Calculated properties

Compound  Space group  Case  Functional  Remark  Result
clean (110) surface of RuAl  -  F atom (in C4F3; bonded to C; F-C 1.31 Å; one of 2 alike) of reacted hexafluorobutadiene (split into 3 × F (on Al and Ru) and C4F3 (on Al and Ru)), surface coverage 1.00 nm⁻²  r2SCAN ΔSCF on r2SCAN+rVV10 geometries  not checked against measurements; other products may be lower  ΔEB(F 1s) + Φ(adsorbate-free surface), relative to gaseous C4F6 F bonded to C at 1.31 Å -2.55 eV; initial-state part of the F 1s shift (relative to F bonded to C in gaseous C4F6, F-C 1.31 Å, after adding the adsorbate-free surface's work function) -0.24 eV; final-state (screening) part of the F 1s shift (relative to F bonded to C in gaseous C4F6, F-C 1.31 Å, after adding the adsorbate-free surface's work function) -2.31 eV
α-cristobalite SiO2(101) with 4.9 single silanols per nm²  -  band of the symmetric C-H stretch of CH3 bonded to Si (3 modes per cell) at the reacting site before the step O-SiMe3* + ZrCp(NMe2)3 → O-Zr(C5H5)(NMe2)2* + SiMe3(NMe2) (earlier: SiMe3(NMe2) binds at O-H and loses NMe2 as HNMe2), 1.6 nm² cell  r2SCAN+rVV10  not checked against measurements  infrared intensity per cell for polarization perpendicular to the surface 2.2 km/mol
amorphous In-Ga-Zn-O (In:Ga:Zn = 2:1:3)  -  Zn atom (with a share of the trapped electrons; neighbours O at 1.94, 1.97 and 2.35 Å; nearest metal Ga at 2.39 Å; 3.24 Å from the defect) at an O vacancy holding one H (charge -1; as H on metal; the missing O was bonded to 1 In and 3 Zn; nearest metals Zn at 2.0 Å, Zn at 2.2 Å, In at 2.2 Å, Zn at 2.4 Å and Zn at 3.2 Å)  r2SCAN  not checked against measurements; a learned potential made the glass; it may ionize in a larger cell; metals trap two of the electrons, and in HSE06 such forms are almost never as stable as charge +1; without the cell's charged background, about 0.2 eV higher per unit of positive charge; with the core hole its sign may differ  ΔEB(Zn 1s, initial state) with respect to the pristine-film Zn average 0.64 eV; Zn 1s binding energy shift in the initial-state approximation, relative to the same atom without the defect 0.17 eV
monoclinic HfO2  -  niobium-silicon pair (Nb_Hf–Si_Hf), spin magnetic moments of 2 and 1 μB in charge states -1 and -2, respectively, metastable in charge state -2  HSE06  the host also self-traps holes; such values missed their lab check  PL band width W(0 K) for hole capture by the -2 state 0.49 eV
ZnF2(110) carrying one additional ZnF2 formula unit  -  ligand transfer F* + BCl3 → Cl* + BFCl2, which hands Cl to the added Zn atom (originally bonded to 5 F), 1.65 nm² supercell  transition-state theory on HSE06-D3(BJ)//r2SCAN+rVV10  r2SCAN+rVV10 missed its lab check on barriers; the products lie above the transition state  base-10 logarithm of the forward rate constant in s⁻¹ at 150 °C, with the adsorbed state as the initial state 11.1; base-10 logarithm of the forward rate constant in s⁻¹ at 250 °C, with the adsorbed state as the initial state 11.5; base-10 logarithm of the forward rate constant in s⁻¹ at 350 °C, with the adsorbed state as the initial state 11.8
tetragonal (P42/nmc) HfO2 with La on 3.12% of the cation sites and V on 3.12% of the cation sites  -  stress-free, one quasi-random Hf30LaVO64 cell  r2SCAN+rVV10  the tetragonal cell is distorted, and is tetragonal only on average  average transverse effective charge Z*T of La 4.26 e; average transverse effective charge Z*T of Hf 5.26 e; average transverse effective charge Z*T of V 4.74 e; average transverse effective charge Z*T of O -2.61 e
zinc substituting for aluminum near the interface of amorphous Al2O3 on amorphous InGaZn4O7  -  site in the amorphous Al2O3 film, 0.1 Å off interface 2, CN = 4 (O)  HISS  one site in one model; shallow levels aren't counted  most stable defect charge state with the Fermi energy at the amorphous InGaZn4O7 valence-band edge 0.00 e; equilibrium charge state at EF = EC in a-InGaZn4O7 -1 e
La substituting for Ta in a stack of amorphous SiO2 sandwiched between TaN(001) electrodes, with 4.0 nm⁻² of excess O  -  interface 1, first electrode layer from the oxide, 5 nitrogen and 1 oxygen neighbours, N = 8.0×10¹³ cm⁻²  r2SCAN  one site in one model; includes another atom's leaving its site; not checked against measurements  formation energy at the electrode's Fermi level (against double hcp La and bcc Ta) -2.69 eV
cyclic CCCH2CH2CCCH2CH2 adsorbed on the Ir(100) surface  -  -  RPBE//rev-vdW-DF2  the same calculation in rev-vdW-DF2 missed its lab check  formation energy (reference species: CH4(g), H2(g)) 8.89 eV
bare α-Al2O3(0001)  -  Cl atom (bonded to Al of the surface; one of 2 alike) of reacted SiCl2 (split into Si (on O) and 2 × Cl (on Al)), coverage 0.73 per nm²  r2SCAN ΔSCF on r2SCAN+rVV10 geometries  its lab check passed, but had no case like this; other products may be lower  Cl 2p3/2 core-level binding energy (CLBE, from the surface's pre-adsorption vacuum level, aligned to one measured peak) 202.94 eV
Al(C2H5)F_ads → Al(C2H5)_ads + F_ads on aluminum-terminated Ni2Al3(10-11)  -  -  r2SCAN+rVV10//rev-vdW-DF2  the same calculation in rev-vdW-DF2 missed its lab check  activation barrier relative to the adsorbed reactant 0.23 eV
Al0.67Sc0.33N in the zinc blende structure with hafnium occupying 8.33% of the cation sites and carbon 8.33% of the anion sites  -  0 GPa, Al28Sc16Hf4C4N44 quasirandom supercell, single configuration  r2SCAN  not checked against measurements  ΔE relative to wurtzite 143.8 meV per formula unit
amorphous In-Ga-Zn-O (In:Ga:Zn = 1:3:2)  -  O atom (bonded to 2 Ga and 2 Zn; 2.99 Å from the defect) at an O vacancy with one H 2.1 Å away (charge -1; as H on metal; the missing O was bonded to 1 In, 1 Ga and 1 Zn; the metals nearest to the vacant site are Zn at 1.5 Å, Ga at 1.6 Å, In at 2.4 Å, Ga at 3.1 Å and Zn at 3.3 Å)  r2SCAN  such values missed their lab check; a learned potential made the glass; the structure isn't a minimum in HSE06; metals trap two of the electrons, and in HSE06 such forms are almost never as stable as charge +1  oxygen-17 quadrupolar coupling C_Q -1.82 MHz; EFG asymmetry parameter η 0.64
ordered GeSe0.75S0.25  P-1, No. 2  nitrogen atom occupying a selenium lattice site, alloy with ordered site occupancy, 2i crystallographic site with 3 adjacent germanium atoms, 2.56 Å away on average  HSE06  this charge state isn't settled  minimum N–Ge interatomic distance in charge state +1 1.91 Å; Δr(N) from the lattice site, q = +1 0.61 Å
rutile O2Sn  -  cadmium atom occupying a tin lattice site, ground-state structure at each charge state q  r2SCAN  not checked against measurements  relaxation volume for q = -1, EF at the VBM 7.1 Å^3; ΔV_rel (q = -1, EF = EC) -1.5 Å^3
the gas-phase ligand exchange WBr5 + TiCl4 → WBr4Cl + TiBrCl3  -  -  transition-state theory with Eckart tunneling on r2SCAN-D4//ωB97X-D3(BJ)  not checked against measurements; overstated, as the saddle lies below the reactants; strong spin-orbit coupling is left out  base-10 logarithm of the limiting high-pressure rate constant k∞ in cm³ molecule⁻¹ s⁻¹ at 100 °C -15.6; base-10 logarithm of the limiting high-pressure rate constant k∞ in cm³ molecule⁻¹ s⁻¹ at 200 °C -15.7; base-10 logarithm of the limiting high-pressure rate constant k∞ in cm³ molecule⁻¹ s⁻¹ at 300 °C -15.8; base-10 logarithm of the limiting high-pressure rate constant k∞ in cm³ molecule⁻¹ s⁻¹ at 400 °C -15.8
amorphous In-Zn-O with In:Zn = 2:1  -  O atom (neighbours Zn at 2.17 Å (which has 5 O), In at 2.27 Å (5 O), In at 2.28 Å (5 O), In at 2.30 Å (5 O), In at 2.31 Å (6 O); 2.33 Å from the defect) at an O vacancy (charge 0; the missing O was bonded to 3 In; nearest metals In at 1.7 Å, In at 2.3 Å, In at 2.5 Å, In at 3.0 Å and In at 3.2 Å)  HSE06 ΔSCF on r2SCAN geometries  not checked against measurements; a learned potential made the glass; the structure isn't a minimum in HSE06  O 1s core-level binding energy shift relative to the O average in the defect-free film 0.33 eV
SiH4* → SiH3* + H* over Si-terminated CoSi2(111) in the presence of 1.3 iPr-amd per nm²  -  1.49 nm² cell, iPr-amd: N,N'-diisopropylacetamidinate  RPBE//rev-vdW-DF2  not checked against measurements  reaction energy for separately adsorbed reactants and products -0.48 eV
reaction in water in which the HO2⁻ anion oxidizes the Si–H bond of SiH(OH)2-H  -  3 additional explicit water molecules, 1 M etchant, stepwise oxidation  B3LYP-D4/C-PCM  this method missed its lab check  free-energy increase ΔG at 25 °C between the two states identified by ωB97M-V as setting the barrier 62.4 kJ mol⁻¹
gas-phase protolysis Pt(CH3)(cod)(OH) + H2O → Pt(cod)(OH)2 + CH4  -  cod: 1,5-cyclooctadiene  transition-state theory with Eckart tunneling on ωB97M-V//ωB97X-D3(BJ)  this method missed its lab check on rates  base-10 logarithm of the limiting high-pressure rate constant k∞ in cm³ molecule⁻¹ s⁻¹ at 100 °C -37.2; base-10 logarithm of the limiting high-pressure rate constant k∞ in cm³ molecule⁻¹ s⁻¹ at 200 °C -32.4; base-10 logarithm of the limiting high-pressure rate constant k∞ in cm³ molecule⁻¹ s⁻¹ at 300 °C -29.2; base-10 logarithm of the limiting high-pressure rate constant k∞ in cm³ molecule⁻¹ s⁻¹ at 400 °C -26.9
amorphous In-Ga-Zn-O (In:Ga:Zn = 10:1:1)  -  In atom (bonded to 6 O; 3.86 Å from the defect) at an O vacancy (charge +2; the missing O was bonded to 4 In; nearest metals In at 2.1 Å, In at 2.2 Å, In at 2.5 Å, In at 2.7 Å and In at 3.0 Å)  r2SCAN  not checked against measurements; a learned potential made the glass; includes a lasting rearrangement of the glass; without the cell's charged background, about 0.2 eV higher per unit of positive charge; with the core hole its sign may differ  ΔEB(In 1s, initial state) with respect to the pristine-film In average 0.11 eV; In 1s binding energy shift in the initial-state approximation, relative to the same atom without the defect 0.18 eV
the reaction Al(N(CH3)2)(C2H5)2* → Al(C2H5)2* + N(CH3)2* on Al-terminated D023-ZrAl3(110)  -  -  rev-vdW-DF2  a stray imaginary mode, so a lower structure may lie near; a reactant or product has no intact minimum; further bonds break past the saddle  dTS(Al-N), breaking bond 3.05 Å; magnitude of the imaginary vibrational wavenumber at the saddle point, slab kept rigid 133 cm⁻¹; q_Bader(ads) at the TS -1.32 e; E_ZPE(TS) − E_ZPE(IS) -0.05 eV
shorted capacitor of polar (Pca21) Hf0.5Zr0.5O2 (001) on Ti-ended TiN(111) and under Al(111)  -  8 cation planes thick, ordered alloy, rock-salt TiN and fcc Al strained to fit the film, abrupt single-domain model, polarization counted from cubic fluorite  r2SCAN+rVV10  not checked against measurements  lower principal strain of the bottom electrode to fit the film (positive if tensile) 1.2 %; higher principal strain of the bottom electrode to fit the film (positive if tensile) 1.4 %; lower principal strain of the top electrode to fit the film (positive if tensile) -6.9 %; higher principal strain of the top electrode to fit the film (positive if tensile) 3.2 %
Si(100)-(2×1), with one Br on each dimer atom, after replacing 6.8 Br per nm² by F  -  removal of one surface atom as SiF4(g), 1.18 nm² cell  r2SCAN+rVV10  not checked against measurements; an upper bound  removal energy at the easiest site found, with any ligands taken from the surface 4.25 eV
zircon (O4SiZr)  -  aluminum-yttrium pair (Al_Si–Y_Zr), charge -1, spin 1/2, about Cs symmetry, nucleus: Al with 4 O at 1.70 to 1.80 Å, part of the defect, 1.8 Å from the atom with the most spin  r2SCAN on HSE06 geometries  the sign means little, as η is near 1  ²⁷Al CQ -12.4 MHz
the reaction SiH(CH3)3* → Si(CH3)3* + H* on Ru(0001) precovered with 5.9 CH3 per nm²  -  1.02 nm² cell  r2SCAN+rVV10//rev-vdW-DF2  the same calculation in rev-vdW-DF2 missed its lab check on clean surfaces' barriers; any barrier to entering the layer is left out  saddle-point energy with respect to the gaseous reactant -0.39 eV
bare C54-TiSi2(001)  -  Cl atom (bonded to P; one of 3 alike) of intact adsorbed PCl3, coverage 0.64 per nm²  r2SCAN+rVV10  the thin slab distorts; the surface is metastable, as it has a lower form; at best metastable, as a reacted form is lower  length of the Cl–P bond 2.08 Å; Δz above the uppermost heavy atom of the adsorbate-free surface 3.4 Å
entrance-channel complex of the gas-phase ScCl2I + HI → ScClI2 + HCl protolysis  -  total electron spin 0  ωB97M-V//ωB97X-D3(BJ)  not checked against measurements  relative enthalpy ΔH at 298 K (isolated reactants taken as zero) -54.6 kJ mol⁻¹
reaction AlH(CH3)2Cl* → AlH(CH3)Cl* + CH3* on Al/Cu-terminated θ-CuAl2(101)  -  -  RPBE//rev-vdW-DF2  this method puts whole depositions too far uphill; a bond is so stretched that an adsorbate may be little more than its pieces  reaction energy for separately adsorbed reactants and products -0.01 eV
V_O in amorphous In-Ga-Sn-O (In:Ga:Sn = 4:1:1 at. ratio)  -  O coordination 2 In + 1 Sn, mean of 3 sites, Fermi level at EC, versus ½O2  HSE06  a learned potential made the glass; not checked against measurements; some of its traps are shallow in r2SCAN, and may ionise in a larger cell  ΔEf (charge 0) 2.94 eV
reaction HF + SiH2(NH2)2 → SiHF(NH2)2 + H2 in aqueous solution  -  purely implicit solvation in pure water, undissociated molecules at 1 M  ωB97M-V/SMD//B3LYP-D4  checked against only a few measurements; the continuum hydrates HF too weakly  ΔG at 25 °C -131.6 kJ mol⁻¹; ΔrE (electronic) -128.3 kJ mol⁻¹
amorphous In-Ga-O with In:Ga = 2:1  -  In atom (bonded to 7 O; 3.94 Å from the defect) at an O vacancy (charge +2; the missing O was bonded to 4 In; nearest metals In at 2.3 Å, In at 2.3 Å, In at 2.5 Å, In at 2.7 Å and Ga at 3.8 Å)  LAK on r2SCAN geometries  such values missed their lab check, which had only other elements; a learned potential made the glass  ¹¹⁵In quadrupolar coupling constant C_Q -266 MHz